When an antipolar Pbca ZrO2 (010) slab in vacuum (6 cation layers) (hkl in the 10.1 × 5.3 × 5.1 Å cell setting, 2 H2O/51 Å² adsorbed on each face) is calculated with one-shot HSE06 on r2SCAN+rVV10 orbitals and geometries (remark: not checked against measurements; sensitive to the arrangement of H; the k-mesh can miss a band edge), the average ionization potential of the two surfaces is 7.83 eV, the EA (average of both surfaces) is 2.39 eV and the calculated band gap (counting any surface states) is 5.4 eV.
When a free-standing (010) film of 8 cation layers cut from monoclinic (P21/c) HfO2 (bare) is calculated with one-shot HSE06 on r2SCAN+rVV10 orbitals and geometries (remark: this method missed its lab check; the k-mesh can miss a band edge), the mean bulk-based ionization potential (IP) of the top and bottom surfaces is 8.99 eV.
When a freestanding (100)-oriented tetragonal Hf0.5Zr0.5O2 (P42/nmc) thin film with a thickness of 8 cation layers (1 O replaced (2 F for each) per 37 Å² surface cell per side, layer-by-layer Hf/Zr ordering, indices of the 3.6 × 3.6 × 5.2 Å bulk cell) is calculated with HSE06 on r2SCAN+rVV10 geometries (remark: not checked against measurements; it may have no barrier to the lower form; only metastable; the k-mesh can miss a band edge), the average ionization potential of the two surfaces is 9.04 eV, the EA (average of both surfaces) is 3.26 eV and the calculated band gap (counting any surface states) is 5.8 eV.